First-principles data

Task: estimate the the study of doping limits (r2SCAN, against HSE06's band edges) result for Ba2ZnMoO6 in Fm-3m.
Answer: p-type doping limit above the VBM 1.65 eV and n-type dopability limit below the conduction-band minimum (CBM) -0.19 eV

Task: estimate the the study of doping limits (r2SCAN+rVV10, against HSE06's band edges) result for GaMgAgTe3 in Cc.
Answer: p-type doping limit above the VBM 0.23 eV and n-type dopability limit below the conduction-band minimum (CBM) 0.665 eV

Q: What does the study of doping limits (r2SCAN, against HSE06's band edges) give for CuCsO in I4/mmm?
A: The p-type doping limit above the VBM is -0.73 eV and the n-type dopability limit below the conduction-band minimum (CBM) is -0.17 eV.

Task: estimate the the study of doping limits (r2SCAN+rVV10, against HSE06's band edges) result for CaIn2Se4 in R-3m.
Answer: p-type doping limit above the VBM 0.96 eV and n-type dopability limit below the conduction-band minimum (CBM) -1.11 eV

Q: What does the study of doping limits (r2SCAN, against HSE06's band edges) give for V2Zn4O9 in P21?
A: The p-type doping limit above the VBM is 1.48 eV.

Q: What does the study of doping limits (r2SCAN, against HSE06's band edges) give for Sr2Ta2O7 in Cmcm?
A: The p-type doping limit above the VBM is 1.61 eV and the n-type dopability limit below the conduction-band minimum (CBM) is -0.16 eV.

Q: What does the study of doping limits (r2SCAN, against HSE06's band edges) give for ordered Sr0.8Ca0.2O in R-3m?
A: The p-type doping limit above the VBM is 0.27 eV and the n-type dopability limit below the conduction-band minimum (CBM) is -0.22 eV.

Task: estimate the the study of doping limits (r2SCAN+rVV10, against HSE06's band edges) result for Al5Sb3Te3 in Cm.
Answer: p-type doping limit above the VBM 0.71 eV, n-type dopability limit below the conduction-band minimum (CBM) 0.39 eV and lower of the n-type and p-type doping limits 0.39 eV

Q: What does the study of doping limits (r2SCAN+rVV10, against HSE06's band edges) give for Ho2CaTe2Se2 in P2/m?
A: The p-type doping limit above the VBM is 0.13 eV and the n-type dopability limit below the conduction-band minimum (CBM) is -0.35 eV.

Task: estimate the the study of doping limits (r2SCAN+rVV10, against HSE06's band edges) result for Sr3SiO in Pnma.
Answer: p-type doping limit above the VBM -0.52 eV

Task: estimate the the study of doping limits (r2SCAN, against HSE06's band edges) result for InZnAsTe in Pca21.
Answer: p-type doping limit above the VBM 0.06 eV and n-type dopability limit below the conduction-band minimum (CBM) -0.02 eV

Task: estimate the the study of doping limits (r2SCAN, against HSE06's band edges) result for Ag2GeTe2Se in Cmc21.
Answer: p-type doping limit above the VBM -0.03 eV

Task: estimate the the study of doping limits (r2SCAN, against HSE06's band edges) result for SrSnTeO6 in P312.
Answer: p-type doping limit above the VBM 1.91 eV

Q: What does the study of doping limits (r2SCAN+rVV10, against HSE06's band edges) give for GaCdSbTe in I212121?
A: The p-type doping limit above the VBM is 0.14 eV, the n-type dopability limit below the conduction-band minimum (CBM) is 0.05 eV and the lower of the n-type and p-type doping limits is 0.05 eV.

Q: What does the study of doping limits (r2SCAN, against HSE06's band edges) give for CaB2C6 in Cmcm?
A: The p-type doping limit above the VBM is 0.43 eV, the n-type dopability limit below the conduction-band minimum (CBM) is -0.35 eV and the larger of the doping-limit offsets EC − E_lim(n) and E_lim(p) − EV is 0.43 eV.

Task: estimate the the study of doping limits (r2SCAN+rVV10, against HSE06's band edges) result for Hg3SeS2 in Cc.
Answer: p-type doping limit above the VBM 0.03 eV

Q: What does the study of doping limits (r2SCAN+rVV10, against HSE06's band edges) give for SnGaCuS4 in P4122?
A: The p-type doping limit above the VBM is 0.86 eV and the n-type dopability limit below the conduction-band minimum (CBM) is 0.02 eV.

Q: What does the study of doping limits (r2SCAN, against HSE06's band edges) give for AlSiCN in Pmn21?
A: The p-type doping limit above the VBM is 0.62 eV and the n-type dopability limit below the conduction-band minimum (CBM) is 0.44 eV.

Task: estimate the the study of doping limits (r2SCAN, against HSE06's band edges) result for ordered Cd0.75Zn0.25S in Pmn21.
Answer: p-type doping limit above the VBM -0.13 eV and n-type dopability limit below the conduction-band minimum (CBM) -0.641 eV

Task: estimate the the study of doping limits (r2SCAN+rVV10, against HSE06's band edges) result for BiSb3Te6 in Cm.
Answer: p-type doping limit above the VBM -0.42 eV and n-type dopability limit below the conduction-band minimum (CBM) 0.16 eV

Task: estimate the the study of doping limits (r2SCAN, against HSE06's band edges) result for beta-gallium oxide.
Answer: p-type doping limit above the VBM 0.93 eV and n-type dopability limit below the conduction-band minimum (CBM) -0.83 eV

Q: What does the study of doping limits (r2SCAN+rVV10, against HSE06's band edges) give for SnZnCu2TeSe3 in P1?
A: The p-type doping limit above the VBM is -0.07 eV and the n-type dopability limit below the conduction-band minimum (CBM) is 0.342 eV.

Task: estimate the the study of doping limits (r2SCAN+rVV10, against HSE06's band edges) result for gallium arsenide.
Answer: p-type doping limit above the VBM -0.93 eV and n-type dopability limit below the conduction-band minimum (CBM) -0.225 eV

Q: What does the study of doping limits (r2SCAN, against HSE06's band edges) give for Ba2NbO(PO4)2F in P21?
A: The p-type doping limit above the VBM is 1.69 eV.